First-principles data

With PBEsol, we obtain for a supported cluster of 5 magnesium atoms on bare β-Si3N4(0001) (most stable structure located, not reacted with the substrate) (remark: the same calculation in r2SCAN+rVV10 missed its lab check; an atom lies within the surface; the intact adatom is only metastable; the surface is metastable, as it has a lower form; the flat form isn't level) a single-atom removal energy, referenced to an isolated adatom on the surface of -0.65 eV. Calculations on an O atom (bonded to 1 In and 2 Ga; to 2 In and 2 Ga without the defect; 2.35 Å from the defect) at an O vacancy (charge +2; the missing O was bonded to 1 In and 2 Ga; nearest metals Ga at 1.9 Å, Ga at 2.1 Å, In at 2.1 Å, In at 3.3 Å and Ga at 3.5 Å) in amorphous 3:2:1 indium-gallium-zinc oxide with r2SCAN (remark: such values missed their lab check; a learned potential made the glass; includes a lasting rearrangement of the glass) yield a NQCC C_Q for ¹⁷O of 4.80 MHz and an asymmetry η_Q of the quadrupole coupling tensor of 0.61. With HSE06 ΔSCF on r2SCAN+rVV10 geometries, we obtain for a surface Ga atom (bonded to 3 As, and to F of the adsorbate; 0.3 Å below the adsorbate-free surface's top heavy atom) beside the adsorbed product of the step WF6 → WF5* + F* on bare GaAs(110) (coverage 0.74 per nm²) (remark: its lab check passed, but had no case like this; its calibration, in a metal, may not carry over; the product may have lower forms; less sure, as electrons probably drifted into a level that the hole pulls down) a binding energy E_b of the gallium 2p3/2 level with respect to the vacuum level of the surface without adsorbates (calibrated to one measured line) of 1121.86 eV. Calculations on a substitutional chromium impurity at the gallium site in Ga7AlAs8 (F-43m) (ordered compound, not a random alloy, Wyckoff site 4a, 4 × As at d_avg = 2.46 Å) with HSE06 (remark: spin-orbit coupling matters here, and is left out; less sure for a partly filled d or f shell; this method missed its lab check) yield a (+1/0) defect level above the top of the valence band of 0.16 eV, a (+1/0) defect level below the bottom of the conduction band of 1.32 eV, a (0/−1) defect level above the top of the valence band of 0.67 eV and a (0/−1) defect level below the bottom of the conduction band of 0.82 eV. Calculations on a substitutional hafnium impurity at the aluminum site neighboring a substitutional lithium impurity at the aluminum site in AlN (aluminum nitride) (charge 0, spin 1/2, about C1 symmetry, nucleus: N with 4 Al at 1.88 to 1.90 Å, 2.91 Å from the atom with the most spin) with HSE06 yield an isotropic ¹⁴N hfcc of 3.01 MHz, a nitrogen-14 anisotropic hyperfine parameter (A∥ − a)/2 of 2.19 MHz, a net unpaired spin inside the atomic Voronoi polyhedron of 0.037 electrons, a local s-channel spin population (PAW-sphere projection) of 0.002 electrons and a spin-up minus spin-down p occupation in the atom's PAW sphere of 0.028 electrons. With r2SCAN ΔSCF on r2SCAN+rVV10 geometries, we obtain for a C atom (bonded to 2 H, C and S) of intact adsorbed EtSH on adsorbate-free hexagonal La2O3(0001) (adsorbed at an areal density of 0.83/nm²) (remark: not checked against measurements; at best metastable, as a reacted form is lower; a little less sure, as it converged slowly) a carbon 1s core-level binding energy shift relative to C with 2 H, C and S neighbours in gaseous EtSH of -0.90 eV and a final-state (screening) part of the C 1s shift (relative to C bonded to 2 H, C and S in gaseous EtSH) of -1.24 eV. With r2SCAN+rVV10, we obtain for single Sr atom on freestanding 1T-HfSe2 monolayer with one Se vacancy in the top Se layer (remark: this method missed its lab check; may not be converged) a saddle-point energy for passing through, measured from the free-atom limit of -0.05 eV, a transition-state energy for passing through the sheet, relative to bulk Sr of 1.93 eV and an energy relative to an adatom on the pristine sheet at the transition state for passing through of 3.40 eV. Calculations on pyrrole adsorbed on bare monoclinic HfO2(-111) (undissociated, 0.76 molecules/nm²) with rev-vdW-DF2//r2SCAN+rVV10 yield an E_ads (negative for stable adsorption) of -1.11 eV. With LAK on r2SCAN geometries, we obtain for a Zn atom (neighbours O at 1.97, 2.03 and 2.05 Å; H at 1.62 Å; nearest metal Zn at 2.77 Å; 1.62 Å from the defect) at an O vacancy with one H 2.2 Å away (charge -1; as H on metal; the missing O was bonded to 2 Ga and 1 Zn; the metals nearest to the vacant site are Ga at 1.6 Å, Ga at 1.6 Å, Zn at 2.1 Å, Ga at 3.2 Å and Zn at 3.4 Å) in amorphous InGaZnO4 quenched at 3 K/ps (remark: such values missed their lab check; a learned potential made the glass; metals trap two of the electrons, and in HSE06 such forms are almost never as stable as charge +1) a ⁶⁷Zn quadrupolar coupling constant C_Q of -22.7 MHz and an asymmetry η_Q of the quadrupole coupling tensor of 0.70. With RPBE, we obtain for volume diffusion of palladium in rhodium (remark: the same calculation in r2SCAN missed its lab check) an E_a (diffusion, incl. any defect formation) of 3.31 eV. With LDA, we obtain for a 4-layer stack of WSi2N4 in AbBcBbA CaAbAaC AbBcBbA BcCaCcB stacking (sites labeled bottom to top, uppercase for anions and lowercase for cations) (remark: not checked against measurements) an a (fixed at the monolayer value) of 2.885 Å, an out-of-plane potential difference (top minus bottom, in vacuum) of 140.6 mV and an out-of-plane 2D polarization (positive upward) of 1.245 pC/m. Calculations on Pt on Nb's site at the 1/2⟨111⟩ screw dislocation in Nb (niobium) (Im-3m) (b = 1/2⟨111⟩, ξ ∥ ⟨111⟩, defect repeated periodically every 8.5 Å along the line) with PBEsol yield a bulk value of the shortest Pt bond length of 2.82 Å and a Löwdin partial charge of Pt in bulk material of 0.39 e. Calculations on an O atom (bonded to 3 In and 1 Ga; 2.88 Å from the defect) at an O vacancy holding two H (charge 0; as two H on metals; the missing O was bonded to 3 In and 1 Zn; nearest metals In at 2.0 Å, In at 2.1 Å, Zn at 2.5 Å, In at 2.6 Å and Zn at 3.2 Å) in amorphous 2:1:3 indium-gallium-zinc oxide with HSE06 on r2SCAN geometries (remark: such values missed their lab check; a learned potential made the glass) yield a NQCC C_Q for ¹⁷O of 3.63 MHz. Calculations on a tetragonal BaTiO3(001) thin film (space group P4mm) with platinum (001) top and bottom electrodes shorted together (17 cation planes (BaO termination), fcc Pt in-plane strained to match the film, abrupt single-domain, top-side terminal cations entirely replaced by Sr, P up with the top interface on its head side) with PBEsol on r2SCAN+rVV10 geometries (remark: not checked against measurements) yield a Δ(E_CBM − E_F) at the top interface relative to the stoichiometric termination of -0.45 eV. With ωB97M-V/SMD//B3LYP-D4, we obtain for HF2⁻-induced cleavage of the Si-C bond of SiF3-C2H5 in water (cluster model of an as-deposited or plasma-treated low-k film) (with 3 extra explicit water molecules and 1 M etchant, via an associative route) (remark: this method missed its lab check; the change with temperature is unreliable) a Gibbs free energy barrier at 80 °C (largest rise from the reactants or any preceding minimum) of 121.4 kJ mol⁻¹ and a log₁₀(k_TST/s⁻¹) per bond (80 °C, [etchant] = 1 M) of -5.1. Calculations on Mo migration by the vacancy mechanism in Pd2Si (P-62m) (on Pd's site, paired with a vacancy of Pd, rich limits set by the pure elements or spontaneous vacancies, ignoring other compounds) with RPBE on r2SCAN geometries (remark: the same calculation in r2SCAN missed its lab check; diffusion in real samples may be far faster) yield an activation energy for diffusion including vacancy formation in the palladium-rich limit of 2.62 eV and an activation energy for diffusion including vacancy formation in the silicon-rich limit of 1.63 eV. Calculations on a Si atom (bonded to 4 O at 1.59 to 1.83 Å; 2.3 Å from the defect's centre; 2.2 Å into the amorphous SiO2 from the interface) at an O vacancy (charge +2; 3.1 Å into the amorphous SiO2 from the interface) in a stack of amorphous Al2O3 on amorphous SiO2 with PBEsol ΔSCF on HSE06 geometries (remark: atoms' shifts narrowly missed their lab check; one small model of the interface; atoms move off their sites; the frozen core made Si's shifts 12% too large in test molecules) yield a Si 2p CLS, screening part (ref. mean line inside defect-free a-SiO2) of -0.15 eV. Calculations on a substitutional manganese impurity at the aluminum site in α-aluminum oxide (charge -1, spin 5/2, about C3 symmetry, nucleus: O with 3 Al at 1.80 to 1.92 Å and 1 Mn at 1.99 Å, 1.99 Å from the atom with the most spin, mean of 3 alike) with HSE06 yield a spin-up minus spin-down p occupation in the atom's PAW sphere of 0.032 electrons. Calculations on the band of the scissor of BH2 bonded to Si (one mode per cell) at the reacting site after the step BH3(g) → BH2* + H* (at two bonded surface atoms (bare Si and bare Si)) on otherwise hydrogen-terminated Si(110) surface (lateral cell size 1.3 nm²) with r2SCAN+rVV10 (remark: not checked against measurements; the product may have lower forms) yield an integrated IR absorption intensity per cell, polarised along the surface normal of 10 km/mol. With rev-vdW-DF2//r2SCAN+rVV10, we obtain for the reaction O(surface) + 2 HF(g) → 2 F(surface) + H2O(g) on initially clean anatase TiO2(001) after substitution of 3.1 O atoms per nm², each by 2 F (lateral cell area of 1.28 nm²) (remark: not checked against measurements; the starting surface has a lower form) a coverage-averaged reaction energy, 0 → this coverage of -2.22 eV and a mean differential reaction energy over the coverage step from 1.6 per nm² to this coverage of -1.72 eV. Calculations on the solution-phase reaction HF + SiH2(NH2)2 → SiHF(NH2)2 + H2 (solvent: water) (un-ionized molecules at 1 M in pure water, without explicit solvation) with DLPNO-CCSD(T)/CBS//B3LYP-D4 plus ωB97M-V/SMD solvation (remark: checked against only a few measurements; the continuum hydrates HF too weakly) yield a ΔG_rxn at 25 °C of -130.3 kJ mol⁻¹. With harmonic transition-state theory on rev-vdW-DF2, we obtain for CF3C(O)CHC(CF)O(ads) → CF2C(O)CHC(CF)O(ads) + F(ads) on Al/Cu-terminated η2-CuAl(001) in the b < c < a axis setting (remark: this method missed its lab check on barriers) a 200 °C forward rate constant, log10(k/s⁻¹) of 10.1, a 300 °C forward rate constant, log10(k/s⁻¹) of 10.5, a 400 °C forward rate constant, log10(k/s⁻¹) of 10.8 and a common logarithm of the rate constant of the back reaction in s⁻¹ per site, at 300 °C and unit coverages of -3.3. Calculations on a Ti atom (in Cl3Ti; bonded to 3 Cl, and to 3 O of the surface) of the adsorbed product of the step O-H* + TiCl4 → O-TiCl3* + HCl on TiN(111), with a full layer of O in the places of the next N, and H on one O in three (coverage 1.08 per nm²) with r2SCAN ΔSCF on r2SCAN+rVV10 geometries (remark: its lab check passed, but had no case like this; an idealized termination; its calibration, in a metal, may not carry over; the product may have lower forms; less sure for a transition metal in a compound) yield a Ti 2p3/2 core-level binding energy relative to E_F (calibrated against one experimental peak) of 456.17 eV. Calculations on a Ga atom (bonded to 5 O at 1.84 to 2.18 Å) in amorphous ternary oxide containing indium and gallium in a mole ratio of 1 to 1 (defect-free, melt-quenched sample 8) with HSE06 on r2SCAN geometries (remark: such values missed their lab check; a learned potential made the glass) yield a gallium-71 quadrupolar coupling C_Q of 16.0 MHz. Calculations on the reaction N-H* + MoO2Cl2 → N-MoO2Cl* + HCl (first ligand exchange) on θ-TaN(0001), with a full layer of NH in the places of the next N (0.89 nm² slab cell) with transition-state theory on rev-vdW-DF2//r2SCAN+rVV10 (remark: r2SCAN+rVV10 missed its lab check on barriers; a higher saddle may lie on the way; a lower path may exist; a structure isn't fully relaxed; its electronic state is in doubt) yield a log10 k_ads→TS (k in s⁻¹) at 100 °C of -1.2, a log10 k_ads→TS (k in s⁻¹) at 200 °C of 1.5, a log10 k_ads→TS (k in s⁻¹) at 300 °C of 3.2 and a log10 k_ads→TS (k in s⁻¹) at 400 °C of 4.4. Calculations on the removal of one surface atom as AuI3(g) on Au(100) surface carrying 8.9 adsorbed iodine atoms per nm², with no termination before adsorption (lateral cell area of 1.34 nm²) with RPBE//r2SCAN+rVV10 (remark: not checked against measurements; a rebuilt layer, which a real surface needn't reach; an upper bound) yield a minimum removal energy over the sites sampled, any ligands coming from the surface of 0.13 eV. With r2SCAN, we obtain for Mg at the Σ = 19 (331)[1-10] symmetric tilt boundary in face-centered cubic Cu (0.9 solute atoms/nm²) (remark: this method missed its lab check) a segregation energy at the most stable site, relative to the most stable site in bulk Cu (negative = bound) of -0.35 eV. With HSE06 on r2SCAN geometries, we obtain for an O atom (bonded to 3 In at 2.06 to 2.17 Å) in amorphous In-Zn oxide (In:Zn = 5:1) (defect-free, quenched sample 5) (remark: such values missed their lab check; a learned potential made the glass) a NQCC C_Q for ¹⁷O of 5.59 MHz. With transition-state theory on r2SCAN+rVV10, we obtain for the reaction O-Cr(acac)2* + H2O → O-Cr(OH)(acac)* + Hacac (co-reactant's ligand exchange; following O-H* + Cr(acac)3 → O-Cr(acac)2* + Hacac; the grafted Cr is bonded to one O and one OH of the surface) on α-cristobalite SiO2(101) terminated by 4.9 non-geminal single silanol groups per nm² (1.63 nm² slab cell) (remark: this method missed its lab check on barriers; a lower path may exist; the products lie above the transition state; the saddle may be that of another motion) a log10 k_ads→TS (k in s⁻¹) at 300 °C of 2.9 and a log10 k_ads→TS (k in s⁻¹) at 400 °C of 4.3. Calculations on atomic C adsorbed on Si-terminated NbSi2(10-12) precovered with 13.7 Si per nm² (1.53 nm² cell) with RPBE//rev-vdW-DF2 (remark: the same calculation in rev-vdW-DF2 missed its lab check on clean surfaces; the layer has a lower arrangement that the search missed) yield a ΔE_f [CH4(g)/H2(g) reference] of 2.07 eV and an adsorption energy relative to that on the clean surface (positive = destabilized) of -0.09 eV. Calculations on the reaction CO* → C* + O* on Al-terminated Ni2Al3(10-11) with harmonic transition-state theory on optB88-vdW//rev-vdW-DF2 (remark: the same calculation in rev-vdW-DF2 missed its lab check on barriers) yield a 200 °C forward rate constant, log10(k/s⁻¹) of 8.2, a 300 °C forward rate constant, log10(k/s⁻¹) of 9.0, a 400 °C forward rate constant, log10(k/s⁻¹) of 9.6, a common logarithm of the rate constant of the back reaction in s⁻¹ per site, at 300 °C and unit coverages of -13.1 and a log10 of the reactive sticking probability at 300 °C of 0.0. Calculations on Re migration by the interstitial mechanism in Ni2Si (Pnma) (axes b < a < c) with r2SCAN yield a Bader charge on Re in the most stable configuration of -0.26 e, a μ(Re) in the lowest-energy state of 0 μB, a defect relaxation volume in the ground state of 22.9 Å^3, a closest Re-Si contact in the lowest-energy structure of 2.41 Å and a closest Re-Ni contact in the lowest-energy structure of 2.64 Å.